Simulation summary

a-InGaZnO4 (cooling rate 270 K/ps), O atom (bonded to 1 Ga and 2 Zn; to 1 In, 1 Ga and 1 Zn without the defect; 3.23 Å from the defect) at an O vacancy holding one H (charge -1; as H on metal; the missing O was bonded to 2 In and 2 Zn; nearest metals Zn at 1.7 Å, Zn at 1.9 Å, In at 2.7 Å, In at 2.7 Å and Ga at 3.2 Å) by LAK on r2SCAN geometries (remark: such values missed their lab check; a learned potential made the glass; metals trap two of the electrons, and in HSE06 such forms are almost never as stable as charge +1; includes a lasting rearrangement of the glass) => nuclear quadrupole coupling constant C_Q of ¹⁷O 4.06 MHz
amorphous gallium zinc oxide with an atomic Ga:Zn ratio of 5:1, O atom (bonded to 3 Ga and 1 Zn; 2.67 Å from the defect) at an O vacancy holding one H (charge -1; as H on metal; the missing O was bonded to 3 Ga; nearest metals Ga at 1.5 Å, Ga at 1.7 Å, Ga at 2.1 Å, Ga at 3.2 Å and Ga at 3.4 Å) by r2SCAN (remark: such values missed their lab check; a learned potential made the glass; metals trap two of the electrons, and in HSE06 such forms are almost never as stable as charge +1) => nuclear quadrupole coupling constant C_Q of ¹⁷O 4.31 MHz, asymmetry parameter η of the electric field gradient tensor 0.60
non-crystalline In–Ga–Zn oxide with [In]:[Ga]:[Zn] = 1:2:1, O atom (bonded to 2 In and 1 Ga; 3.17 Å from the defect) at an O vacancy (charge 0; the missing O was bonded to 1 In, 2 Ga and 1 Zn; nearest metals Ga at 1.6 Å, In at 1.7 Å, Ga at 2.5 Å, Zn at 2.6 Å and In at 3.8 Å) by HSE06 on r2SCAN geometries (remark: such values missed their lab check; a learned potential made the glass) => nuclear quadrupole coupling constant C_Q of ¹⁷O 3.53 MHz
non-crystalline In–Ga–Zn oxide with [In]:[Ga]:[Zn] = 2:2:1, O atom (bonded to 3 In and 1 Ga at 1.84 to 2.34 Å), defect-free, quenched sample 7 by r2SCAN with semicore states (remark: such values missed their lab check; a learned potential made the glass) => nuclear quadrupole coupling constant C_Q of ¹⁷O -2.40 MHz
non-crystalline In–Ga–Zn oxide with [In]:[Ga]:[Zn] = 1:1:4, O atom (bonded to 1 In, 1 Ga and 1 Zn; to 1 In, 1 Ga and 2 Zn without the defect; 2.37 Å from the defect) at an O vacancy (charge +2; the missing O was bonded to 2 In and 2 Zn; nearest metals Zn at 2.4 Å, In at 2.4 Å, In at 2.4 Å, Zn at 2.9 Å and Zn at 3.4 Å) by LAK on r2SCAN geometries (remark: such values missed their lab check; a learned potential made the glass) => nuclear quadrupole coupling constant C_Q of ¹⁷O 4.85 MHz
non-crystalline In–Ga–Zn oxide with [In]:[Ga]:[Zn] = 1:3:6, O atom (bonded to 2 Ga and 2 Zn; 2.51 Å from the defect) at an O vacancy (charge +2; the missing O was bonded to 1 Ga and 2 Zn; nearest metals Zn at 1.9 Å, Ga at 2.4 Å, Zn at 2.5 Å, Ga at 2.8 Å and Zn at 3.6 Å) by r2SCAN (remark: such values missed their lab check; a learned potential made the glass) => nuclear quadrupole coupling constant C_Q of ¹⁷O 2.37 MHz, asymmetry parameter η of the electric field gradient tensor 0.56
amorphous indium zinc oxide with an atomic In:Zn ratio of 5:1, O atom (bonded to 4 In; to 3 In without the defect; 2.31 Å from the defect) at an O vacancy (charge +2; the missing O was bonded to 4 In; nearest metals In at 2.1 Å, In at 2.2 Å, In at 2.3 Å, In at 2.3 Å and In at 3.4 Å) by r2SCAN (remark: such values missed their lab check; a learned potential made the glass; includes a lasting rearrangement of the glass) => nuclear quadrupole coupling constant C_Q of ¹⁷O 4.33 MHz, asymmetry parameter η of the electric field gradient tensor 0.72
am-Ga2O3, O atom (bonded to 3 Ga; 2.55 Å from the defect) at interstitial H (charge -1; as H on metal; nearest metals Ga at 1.6 Å, Ga at 1.7 Å, Ga at 2.5 Å, Ga at 2.6 Å and Ga at 3.2 Å) by HSE06 on r2SCAN geometries (remark: such values missed their lab check; a learned potential made the glass; usually not the lowest form at this charge) => nuclear quadrupole coupling constant C_Q of ¹⁷O 6.52 MHz
non-crystalline In–Ga–Zn oxide with [In]:[Ga]:[Zn] = 10:1:1, O atom (bonded to 4 In; 2.60 Å from the defect) at an O vacancy holding one H (charge +1; as H on metal; the missing O was bonded to 4 In; nearest metals In at 2.2 Å, In at 2.2 Å, In at 2.5 Å, In at 3.1 Å and Zn at 3.4 Å) by LAK on r2SCAN geometries (remark: such values missed their lab check; a learned potential made the glass; the sign means little, as η is near 1) => nuclear quadrupole coupling constant C_Q of ¹⁷O -1.18 MHz
amorphous In-Ga-Zn oxide (In:Ga:Zn = 3:1:1), O atom (bonded to 3 In; to 4 In without the defect; 3.44 Å from the defect) at interstitial H (charge +1; as a hydroxyl; nearest metals Ga at 2.5 Å, Zn at 2.6 Å, In at 2.7 Å, In at 2.9 Å and In at 3.1 Å) by r2SCAN (remark: such values missed their lab check; a learned potential made the glass) => nuclear quadrupole coupling constant C_Q of ¹⁷O 3.21 MHz, asymmetry parameter η of the electric field gradient tensor 0.34
non-crystalline In–Ga–Zn oxide with [In]:[Ga]:[Zn] = 3:1:2, O atom (bonded to 2 In and 2 Zn; 3.29 Å from the defect) at interstitial H (charge -1; as a hydroxyl; nearest metals Zn at 2.4 Å, Zn at 2.4 Å, Zn at 2.5 Å, In at 2.8 Å and In at 2.9 Å) by LAK on r2SCAN geometries (remark: such values missed their lab check; a learned potential made the glass; metals trap two of the electrons, and in HSE06 such forms are almost never as stable as charge +1) => nuclear quadrupole coupling constant C_Q of ¹⁷O -1.01 MHz
non-crystalline In–Ga–Zn oxide with [In]:[Ga]:[Zn] = 2:1:2, O atom (of a hydroxyl; neighbours Ga at 2.02 Å (which has 5 O), Ga at 2.02 Å (5 O), Zn at 2.29 Å (5 O); H at 0.971 Å; 0.97 Å from the defect) at interstitial H (charge -1; as a hydroxyl; nearest metals Ga at 2.5 Å, Ga at 2.6 Å, Zn at 2.7 Å, Zn at 2.7 Å and Zn at 3.0 Å) by LAK on r2SCAN geometries (remark: such values missed their lab check; a learned potential made the glass; it may ionize in a larger cell; metals trap two of the electrons, and in HSE06 such forms are almost never as stable as charge +1; includes a lasting rearrangement of the glass) => nuclear quadrupole coupling constant C_Q of ¹⁷O -6.73 MHz, asymmetry parameter η of the electric field gradient tensor 0.71
amorphous indium zinc oxide with an atomic In:Zn ratio of 1:1, O atom (bonded to 3 In; to 4 In without the defect; 3.81 Å from the defect) at interstitial H (charge -1; as a hydroxyl; nearest metals In at 2.6 Å, In at 2.6 Å, Zn at 2.7 Å, In at 2.7 Å and Zn at 2.7 Å) by HSE06 on r2SCAN geometries (remark: such values missed their lab check; a learned potential made the glass; the structure isn't a minimum in HSE06; it may ionize in a larger cell; metals trap two of the electrons, and in HSE06 such forms are almost never as stable as charge +1; includes a lasting rearrangement of the glass) => nuclear quadrupole coupling constant C_Q of ¹⁷O 2.40 MHz
non-crystalline In–Ga–Zn oxide with [In]:[Ga]:[Zn] = 1:4:1, O atom (bonded to 3 Ga; 3.14 Å from the defect) at an O vacancy holding one H (charge +1; as H on metal; the missing O was bonded to 1 In and 2 Ga; nearest metals Ga at 1.9 Å, In at 2.5 Å, Ga at 2.9 Å, Ga at 2.9 Å and Ga at 3.3 Å) by r2SCAN (remark: such values missed their lab check; a learned potential made the glass) => nuclear quadrupole coupling constant C_Q of ¹⁷O 4.93 MHz, asymmetry parameter η of the electric field gradient tensor 0.43
amorphous In-Ga-Zn oxide (In:Ga:Zn = 5:1:3), O atom (bonded to 2 In, 1 Ga and 1 Zn; 3.13 Å from the defect) at interstitial H (charge +1; as a hydroxyl; nearest metals In at 2.6 Å, Zn at 2.6 Å, In at 2.6 Å, In at 2.6 Å and In at 2.7 Å) by r2SCAN (remark: such values missed their lab check; a learned potential made the glass) => nuclear quadrupole coupling constant C_Q of ¹⁷O -2.53 MHz, asymmetry parameter η of the electric field gradient tensor 0.81
amorphous gallium zinc oxide with an atomic Ga:Zn ratio of 1:5, O atom (neighbours Ga at 1.84 Å (which has 4 O), Zn at 1.87 Å (3 O), Zn at 1.94 Å (4 O); 2.41 Å from the defect) at an O vacancy (charge +2; the missing O was bonded to 1 Ga and 3 Zn; nearest metals Zn at 2.1 Å, Zn at 2.2 Å, Zn at 2.3 Å, Ga at 2.4 Å and Zn at 3.5 Å) by LAK on r2SCAN geometries (remark: such values missed their lab check; a learned potential made the glass; includes a lasting rearrangement of the glass) => nuclear quadrupole coupling constant C_Q of ¹⁷O 4.62 MHz, asymmetry parameter η of the electric field gradient tensor 0.24